* Hf2GeSiTe2 (Pccm, no. 49): r2SCAN r2SCAN resistivity of a square wire of width 8 nm at 300 K 21.0 μΩ-cm
* LaC6O (P-3m1): r2SCAN r2SCAN resistivity of a square wire of width 8 nm at 300 K 60.8 μΩ-cm
* Na3LaTa4O12 (Im-3): r2SCAN r2SCAN resistivity of a square wire of width 8 nm at 300 K 42.6 μΩ-cm
* Sc6PtN4 (I4/mmm, no. 139): r2SCAN r2SCAN resistivity of a square wire of width 8 nm at 300 K 29.4 μΩ-cm
* InY3S2 (P6_3/mmc, no. 194): r2SCAN r2SCAN resistivity of a square wire of width 8 nm at 300 K 114.5 μΩ-cm
* TaScB4 (Immm, no. 71): r2SCAN r2SCAN resistivity of a square wire of width 8 nm at 300 K 28.9 μΩ-cm
* hexagonal PdTe: r2SCAN r2SCAN resistivity of a square wire of width 8 nm at 300 K 32.4 μΩ-cm
* Na8CsBr (R3m, no. 160): r2SCAN r2SCAN resistivity of a square wire of width 8 nm at 300 K 20.5 μΩ-cm
* ZrN (P6_3/mmc, no. 194): r2SCAN r2SCAN resistivity of a square wire of width 8 nm at 300 K 42.7 μΩ-cm
* Ga8Ni9Ca2 (R-3m, no. 166): r2SCAN r2SCAN resistivity of a square wire of width 8 nm at 300 K 14.1 μΩ-cm
* Al2ZnCuDy (I4mm, no. 107): r2SCAN r2SCAN resistivity of a square wire of width 8 nm at 300 K 24.0 μΩ-cm